First-principles data

* TiWNi2Si2 (#11): DFT-r2SCAN volume 12.7 A^3/atom
* Ba2CN2BrI (#8): DFT-r2SCAN theoretical widest band gap in the vicinity of the Fermi level 4.366 eV, theoretical energy gap between occupied and unoccupied states 4.366 eV
* La2H5 (#141): HISS theoretical band gap 0.00 eV
* ordered TiCuAl5.5Ga0.5 (#1), two solute atoms near each other: DFT-PBEsol electronic DOS in a window of about ±0.4 eV centered on the Fermi energy 0.354 states/eV per atom
* Y4ZnGa3 (Imm2), (100) surface, 9.9 Å film: BEEF-vdW electronic DOS in a window of about ±0.2 eV centered on the Fermi energy 1.097 states/eV per atom
* La6AlCrO2 (#225): DFT-r2SCAN ΔHf -1.30 eV/atom
* Sn5HgSe6 (010) (#12), slab thickness = 12.5 Å: optPBE-vdW CBM depth below vacuum 4.15 eV
* ordered Cd0.8Hg0.2Se0.2Te0.8 (#44): PET-MAD-S 1.6+D3(BJ) (machine-learned potential) isotropic shear modulus μ (Hill approximation) 11.64 GPa, aggregate Young's modulus Y (VRH) 31.92 GPa, Poisson's ratio (Voigt–Reuss–Hill average) 0.371, polycrystalline longitudinal elastic wave velocity vl 3.036 km s⁻¹, transverse sound velocity vt of the polycrystalline aggregate 1.373 km s⁻¹, elastic Debye temperature θD 143.2 K
* CoPt2Cu2 (10-11) (#166), slab thickness = 9.2 Å: DFT (LDA) E_vac − EF 5.11 eV
* AgTl2VCl6, thin film exposing the (10-10) face, ~12 Å thick, indexed on the ordered crystal's axes, outermost Cl replaced by Br: DFT-r2SCAN CBM depth below vacuum 5.09 eV
* MnNiF6 (#148): DFT-r2SCAN highest spin magnetic moment among all atomic sites 2.652 μB
* CeOsSi3 (#107): DFT-r2SCAN (remark: doubtful) electronic DOS in a window of about ±0.4 eV centered on the Fermi energy 1.184 states/eV per atom
* TiMo2 (10-10) (#164), slab thickness = 7.6 Å: r2SCAN+rVV10+SOC (remark: doubtful: it includes the strain energy of another functional's geometry) specific surface energy 3.20 J/m2
* Sr2Cd2P3 (C2/m): DFT-r2SCAN volume 24.6 A^3/atom
* cadmium germanium nitride (CdGeN2) (#122), (110) surface, slab thickness = 5.2 Å: r2SCAN+D3(BJ) specific surface energy 1.86 J/m2
* HfZrAg (100) (#107), slab thickness = 4.8 Å: DFT (LDA) (remark: doubtful: it includes the strain energy of another functional's geometry) specific surface energy 2.04 J/m2